First-principles data

Formula & Symmetry & Case & Theory & Total energy per atom referenced to zero strain [meV/atom] & Mean in-plane normal stress in the tension-positive convention [GPa] \\
\hline
Fe2 Mn3 Pt1 & P-3m1, No. 164 & (0001) in-plane biaxial strain of -3.6% & PET-OMat-S (machine-learned potential) & 43.52 & -16.15 \\